Formula & Method & Remark & Result \\
\hline
interstitial H in amorphous In-Ga-O with an In/Ga atomic ratio of 3/1 & DD-PBE0 & a learned potential made the glass; not checked against measurements & σ$_{sites}$ of the minimum single-hop proton hopping barrier to another O, q = +1 0.22 eV \\
V_O+2H complex in a-InZnO (In:Zn = 1:5) & DD-PBE0 & a learned potential made the glass; not checked against measurements; in r2SCAN it would probably ionise first at some sites; a larger cell would probably lower r2SCAN's barrier at most sites & site-to-site standard deviation of the minimum single-hop activation energy for 2 M–H → H$_2$ (q = 0) 0.25 eV \\
missing oxygen atom in amorphous In-Ga-Zn oxide with In, Ga and Zn in the atomic ratio 1:3:2 & HISS & a learned potential made the glass; not checked against measurements; in r2SCAN it would probably ionise first at most sites; a larger cell would probably lower r2SCAN's barrier at some sites & site-to-site spread (SD) of the lowest single-jump vacancy barrier, q = 0 0.51 eV \\
an O vacancy holding one H in amorphous In-Zn oxide (In:Zn = 5:1) & r2SCAN meta-GGA & a learned potential made the glass; not checked against measurements; only 10 of 21 sites gave a value; in r2SCAN it would probably ionise first at most sites & spread (1σ) over sites in the smallest single-hop diffusion barrier of H among the cations, charge state +1 0.60 eV \\
interstitial H in amorphous InGaZnO4 & DD-PBE0 & a learned potential made the glass; not checked against measurements; only 19 of 64 sites gave a value; in r2SCAN it would probably ionise first at some sites; a larger cell would probably lower r2SCAN's barrier at most sites & std. dev. over sites of the lowest single-hop barrier, H from metal to hydroxyl, charge -1 0.40 eV \\
H_i defect in amorphous In-Ga-Zn oxide, cation ratio In:Ga:Zn = 1:2:1 & HISS & a learned potential made the glass; not checked against measurements; in r2SCAN it would probably ionise first at some sites & spread (1σ) over sites in the smallest single-hop diffusion barrier of H among the cations, charge state -1 0.52 eV \\
two H at a single O vacancy site in amorphous In Ga Zn oxide with In, Ga and Zn in the atomic ratio 2:1:1 & DD-PBE0 & a learned potential made the glass; not checked against measurements; a larger cell would probably lower r2SCAN's barrier at some sites & site-to-site standard deviation of the minimum single-hop activation energy for 2 M–H → H$_2$ (q = 0) 0.24 eV \\
interstitial H in amorphous Ga-Zn-O with an Ga/Zn atomic ratio of 2/1 & HSE06 (relaxed in HSE06) & a learned potential made the glass; not checked against measurements & σ$_{sites}$ of the minimum single-hop proton hopping barrier to another O, q = +1 0.36 eV; std. dev. over sites of the lowest single-hop barrier, H from metal to hydroxyl, charge -1 0.45 eV \\
an O vacancy holding one H in amorphous In-Ga-Zn oxide (In:Ga:Zn = 2:1:2) & r2SCAN meta-GGA & a learned potential made the glass; not checked against measurements & spread (1σ) over sites in the smallest single-hop diffusion barrier of H among the cations, charge state +1 0.84 eV \\
single hydrogen atom at an oxygen vacancy site in amorphous In-Ga-Zn oxide, cation ratio In:Ga:Zn = 2:1:3 & HISS & a learned potential made the glass; not checked against measurements; in r2SCAN it would probably ionise first at some sites & spread (1σ) over sites in the smallest single-hop diffusion barrier of H among the cations, charge state +1 0.87 eV; std. dev. over sites of the lowest single-hop barrier, H from metal to hydroxyl, charge +1 0.39 eV \\
oxygen vacancy (V_O) in amorphous indium gallium oxide with In:Ga = 1:2 & HISS & a learned potential made the glass; not checked against measurements & site-to-site spread (SD) of the lowest single-jump vacancy barrier, q = +2 0.57 eV \\
oxygen vacancy (V_O) in amorphous gallium zinc oxide with Ga:Zn = 1:1 & r2SCAN meta-GGA & a learned potential made the glass; not checked against measurements & site-to-site spread (SD) of the lowest single-jump vacancy barrier, q = +2 0.37 eV \\
interstitial H in amorphous Ga2O3 & HSE06 hybrid DFT & a learned potential made the glass; not checked against measurements & σ$_{sites}$ of the minimum single-hop proton hopping barrier to another O, q = +1 0.20 eV; std. dev. over sites of the lowest single-hop barrier, H from metal to hydroxyl, charge -1 0.42 eV \\
interstitial H in amorphous In-Ga-Zn oxide (In:Ga:Zn = 1:1:4) & r2SCAN meta-GGA & a learned potential made the glass; not checked against measurements; in r2SCAN it would probably ionise first at some sites & spread (1σ) over sites in the smallest single-hop diffusion barrier of H among the cations, charge state -1 0.27 eV \\
V_O+2H complex in a-GaZnO (Ga:Zn = 1:2) & HSE06 (relaxed in HSE06) & a learned potential made the glass; not checked against measurements & spread (1σ) over sites in the smallest single-hop diffusion barrier of H among the cations, charge state 0 0.27 eV; site-to-site standard deviation of the lowest single-hop barrier from two metal-bound H atoms to one metal-bound H and a hydroxyl group in charge state 0 0.34 eV; site-to-site standard deviation of the minimum single-hop activation energy for 2 M–H → H$_2$ (q = 0) 0.42 eV \\
interstitial H in amorphous In-Zn-O with an In/Zn atomic ratio of 1/2 & HISS & a learned potential made the glass; not checked against measurements & σ$_{sites}$ of the minimum single-hop proton hopping barrier to another O, q = +1 0.28 eV \\
single hydrogen atom at an oxygen vacancy site in amorphous In-Ga-Zn oxide, cation ratio In:Ga:Zn = 3:1:2 & DD-PBE0 & a learned potential made the glass; not checked against measurements; in r2SCAN it would probably ionise first at some sites & std. dev. over sites of the lowest single-hop barrier, H from metal to hydroxyl, charge +1 0.45 eV; spread (1σ) over sites in the smallest single-hop diffusion barrier of H among the cations, charge state +1 0.46 eV \\
missing oxygen atom in amorphous In-Ga-Zn oxide with In, Ga and Zn in the atomic ratio 3:2:1 & DD-PBE0 & a learned potential made the glass; not checked against measurements & site-to-site spread (SD) of the lowest single-jump vacancy barrier, q = +2 0.38 eV \\
two H at a single O vacancy site in amorphous In Ga Zn oxide with In, Ga and Zn in the atomic ratio 2:3:1 & r2SCAN meta-GGA & a learned potential made the glass; not checked against measurements & site-to-site standard deviation of the lowest single-hop barrier from two metal-bound H atoms to one metal-bound H and a hydroxyl group in charge state 0 0.60 eV \\
V_O+2H complex in a-InGaO (In:Ga = 1:1) & DD-PBE0 & a learned potential made the glass; not checked against measurements; a larger cell would probably lower r2SCAN's barrier at some sites & site-to-site standard deviation of the minimum single-hop activation energy for 2 M–H → H$_2$ (q = 0) 0.15 eV \\
H at an O vacancy site in amorphous In Zn oxide with In and Zn in the atomic ratio 1:3 & r2SCAN meta-GGA & a learned potential made the glass; not checked against measurements; in r2SCAN it would probably ionise first at some sites & std. dev. over sites of the lowest single-hop barrier, H from metal to hydroxyl, charge +1 0.28 eV \\
interstitial H in amorphous In-Ga-Zn oxide (In:Ga:Zn = 2:2:1) & HSE06 (relaxed in HSE06) & a learned potential made the glass; not checked against measurements; only 11 of 32 sites gave a value; in r2SCAN it would probably ionise first at some sites; a larger cell would probably lower r2SCAN's barrier at most sites & std. dev. over sites of the lowest single-hop barrier, H from metal to hydroxyl, charge -1 0.24 eV \\
interstitial H in amorphous In-Ga-O with an In/Ga atomic ratio of 2/1 & HISS & a learned potential made the glass; not checked against measurements & σ$_{sites}$ of the minimum single-hop proton hopping barrier to another O, q = +1 0.29 eV \\
H_i defect in amorphous In-Ga-Zn oxide, cation ratio In:Ga:Zn = 1:3:6 & HSE06 hybrid DFT & a learned potential made the glass; not checked against measurements; only 16 of 32 sites gave a value; a larger cell would probably lower r2SCAN's barrier at some sites & std. dev. over sites of the lowest single-hop barrier, H from metal to hydroxyl, charge -1 0.33 eV \\
two H at a single O vacancy site in amorphous In Ga Zn oxide with In, Ga and Zn in the atomic ratio 5:1:6 & HSE06 hybrid DFT & a learned potential made the glass; not checked against measurements; a larger cell would probably lower r2SCAN's barrier at some sites & site-to-site standard deviation of the lowest single-hop barrier from two metal-bound H atoms to one metal-bound H and a hydroxyl group in charge state 0 0.23 eV; site-to-site standard deviation of the minimum single-hop activation energy for 2 M–H → H$_2$ (q = 0) 0.19 eV \\
an O vacancy holding two H in amorphous In-Ga-Zn oxide (In:Ga:Zn = 5:1:3) & HSE06 hybrid DFT & a learned potential made the glass; not checked against measurements & spread (1σ) over sites in the smallest single-hop diffusion barrier of H among the cations, charge state 0 0.61 eV \\
missing oxygen atom in amorphous In-Ga-Zn oxide with In, Ga and Zn in the atomic ratio 1:1:2 & DD-PBE0 & a learned potential made the glass; not checked against measurements; in r2SCAN it would probably ionise first at most sites; a larger cell would probably lower r2SCAN's barrier at most sites & site-to-site spread (SD) of the lowest single-jump vacancy barrier, q = 0 0.71 eV \\
two H at a single O vacancy site in amorphous In Ga Zn oxide with In, Ga and Zn in the atomic ratio 4:1:1 & HSE06 (relaxed in HSE06) & a learned potential made the glass; not checked against measurements; in r2SCAN it would probably ionise first at some sites; a larger cell would probably lower r2SCAN's barrier at most sites & site-to-site standard deviation of the minimum single-hop activation energy for 2 M–H → H$_2$ (q = 0) 0.53 eV \\
two H at a single O vacancy site in amorphous In Ga Zn oxide with In, Ga and Zn in the atomic ratio 1:4:1 & HISS & a learned potential made the glass; not checked against measurements & spread (1σ) over sites in the smallest single-hop diffusion barrier of H among the cations, charge state 0 0.35 eV; site-to-site standard deviation of the lowest single-hop barrier from two metal-bound H atoms to one metal-bound H and a hydroxyl group in charge state 0 0.52 eV; site-to-site standard deviation of the minimum single-hop activation energy for 2 M–H → H$_2$ (q = 0) 0.19 eV \\
an O vacancy in amorphous In-Zn oxide (In:Zn = 2:1) & HSE06 hybrid DFT & a learned potential made the glass; not checked against measurements & site-to-site spread (SD) of the lowest single-jump vacancy barrier, q = +2 0.26 eV \\
interstitial H in amorphous Ga-Zn oxide (Ga:Zn = 5:1) & HSE06 (relaxed in HSE06) & a learned potential made the glass; not checked against measurements & σ$_{sites}$ of the minimum single-hop proton hopping barrier to another O, q = +1 0.22 eV; spread (1σ) over sites in the smallest single-hop diffusion barrier of H among the cations, charge state -1 0.34 eV; std. dev. over sites of the lowest single-hop barrier, H from metal to hydroxyl, charge -1 0.34 eV \\
an O vacancy in amorphous In-Ga-Zn oxide (In:Ga:Zn = 4:2:3) & r2SCAN meta-GGA & a learned potential made the glass; not checked against measurements & site-to-site spread (SD) of the lowest single-jump vacancy barrier, q = +2 0.33 eV \\